Simulation summary

Compound; Space group; System; Functional; Remark; Result
Ba2(BO3)Br; P-3m1; Pr on Ba's site, site 2d at 1/3 2/3 0.07, in the growth that favours it most; r²SCAN with HSE06 band edges; further charges may be stable; defect formation enthalpy with the Fermi energy at midgap -0.29 eV
As1 Ba1 F1 Fe1; P4/nmm, tetragonal; -; HSE06; -; theoretical band gap 1.58 eV
B2 Pt3; R-3c, rhombohedral; -; r²SCAN; -; "electric field gradient Vzz at Pt -15.0 ×10²¹ V/m²; η of the EFG at Pt 0.09"
La2 Pd1 Pt4 Zn3; P-4m2, tetragonal; -; r²SCAN; -; electric field gradient Vzz at Pd -0.45 ×10²¹ V/m²
C6H16Br6N4O4Re; P-1; -; r²SCAN+SOC; -; "magnetocrystalline anisotropy coefficient 0.13 MJ/m³; E_MAE 0.38 meV per magnetic atom"
Ba3 Ca1 Ir1 O6; R-3c, rhombohedral; -; r²SCAN; -; "Ir-site μ_spin magnitude (incl. SOC) 0.11 μB; total spin mag. moment incl. SO coupling 0.20 μB per formula unit"
GeO2(10-10) (P3_121)/InGaN2(010) (Pmc2_1) [wurtzite (10-10)] interface; -; -; r²SCAN+rVV10; -; "work of separation W_sep 1.79 J m⁻²; interface dipole barrier 0.76 eV"
I-42d ZnSnAs2(100) on I-42d CdSnAs2(100), fit 2; -; -; r²SCAN+rVV10; not checked against measurements; valence band discontinuity ΔEv (positive if higher in ZnSnAs2) 0.11 eV
CrOF; P21/c; -; r²SCAN+SOC; -; "magnetocrystalline anisotropy coefficient 0.066 MJ/m³; E_MAE 0.013 meV per magnetic atom"
HgFe(SCN)4; I-4; -; r²SCAN; -; "electric field gradient Vzz at C -3.56 ×10²¹ V/m²; η of the EFG at C 0.14"
Al1 Ga3 N4; P-43m, cubic; -; r²SCAN; signs depend on the cell's orientation; ionic part of the EO coefficient r41 0.69 pm/V
Ga6 Ir1 Sc2; Cmmm, orthorhombic; -; r²SCAN; -; "electric field gradient Vzz at Ir 12.3 ×10²¹ V/m²; η of the EFG at Ir 0.72"
Ga2 Ir1 Sr1; Cmcm, orthorhombic; -; r²SCAN; -; "magnitude of e²qQ/h at the Ir site 336 MHz; position of the highest-frequency peak in the iridium NQR spectrum 168 MHz"
Al1 Rh2 V1; I4/mmm, tetragonal; -; r²SCAN; -; Curie–Weiss temperature 69 K
Ir1 Ni2; Immm, orthorhombic; -; r²SCAN; -; "electric field gradient Vzz at Ir -6.88 ×10²¹ V/m²; η of the EFG at Ir 0.24"
As1 Ca4 O1 P1; I4mm, tetragonal; S_P defect, in the growth limit that most favours this defect; r²SCAN with HSE06 band edges; further charges may be stable; defect formation enthalpy with the Fermi energy at midgap -0.06 eV
Al2 Cu1 Ni1 Pt2 Ti2; P-4m2, tetragonal; -; r²SCAN; -; η of the EFG at Al 0.01
SrYSi4N7; P63mc; neutral Y vacancy, Y-rich; r²SCAN; -; unrelaxed E_form 13.08 eV
I6 Na1 Np1; R-3, rhombohedral; -; r²SCAN+rVV10; -; ΔE_hull 103 meV atom⁻¹
BaAuGa2; Cmcm; 197Au Mössbauer spectrum; r²SCAN; -; "gold quadrupole splitting Δ 1.64 mm/s; electric field gradient Vzz at Au 13.5 ×10²¹ V/m²; η of the EFG at Au 0.97"
Cu1 Mn3 Ti4; Pmmm, orthorhombic; -; r²SCAN; -; "TC 1240 K; mean-field critical temperature 1560 K; Curie–Weiss temperature 1560 K; magnon bandwidth 488 meV"
Fe10 Hf1 La1; Pmmm, orthorhombic; -; r²SCAN+SOC; -; E_MAE 0.17 meV per magnetic atom
As4 Ca3 Mg2 Ni2; P-3m1, trigonal; -; r²SCAN+SOC; -; "magnetocrystalline anisotropy coefficient -0.23 MJ/m³; E_MAE -0.17 meV per magnetic atom"
Ba2 Ga4 Pt5; Fmmm, orthorhombic; -; r²SCAN; -; VLT (10 nm film) 38 %